LuNb2O8Y in C2, monoclinic, periodic 1/1 multilayer | MGGAC (remark: doubtful) | average electron effective mass 1.68 m0
MgN3PZn in Cm, monoclinic, periodic 1/1 multilayer | N12 | average electron effective mass 0.37 m0
ordered Hf0.25Ti0.25Zr0.5S0.5Se1.5 in Pm, monoclinic, periodic 1/1 multilayer | LAK (remark: doubtful) | average electron effective mass 0.58 m0
C2CuRb in P4_2/mmc, tetragonal | HSE | average electron effective mass 0.48 m0
3C-CSi in F-43m, cubic | r²SCAN | average electron effective mass 0.29 m0; vs expt.: electron mass = 0.31 m_e (zincblende)
Ca3S4SeSr3Te in P1, triclinic, periodic 1/1 multilayer | GGA-PBEsol (remark: doubtful) | average electron effective mass 0.39 m0
ordered AgAl0.5Ga0.5S2 in P3m1, trigonal, periodic 3/3 multilayer | GGA-PBEsol | average electron effective mass 0.40 m0
CaP2Pb in I-42d, tetragonal | TASK (remark: doubtful) | average electron effective mass 0.75 m0
fergusonite LuNbO4 | r²SCAN | average electron effective mass 1.78 m0
ordered Mg0.25Hg0.25Cd0.5Se in I-4, tetragonal, periodic 1/1 multilayer | r²SCAN | average electron effective mass 0.11 m0
GdKSe2 in R-3m, rhombohedral | r²SCAN | average electron effective mass 0.50 m0
cubic SeZn | TM | average electron effective mass 0.11 m0; vs expt.: electron mass = 0.16 m_e (298 K, density-of-states)
CsNiSe2Tl in Imm2, orthorhombic | r²SCAN | average electron effective mass 0.64 m0
ordered KSn0.5Ge0.5As0.5Sb0.25P0.25 in Cm, monoclinic, periodic 1/1 multilayer | GGA-PBEsol (remark: doubtful: the gap is so narrow that the bands may be inverted) | average electron effective mass 0.16 m0
cubic AsB in F-43m, cubic | HSE | average electron effective mass 0.28 m0
ordered Ga0.5Al0.25In0.25P0.25As0.75 in Pm, monoclinic, periodic 3/3 multilayer | r²SCAN | average electron effective mass 0.08 m0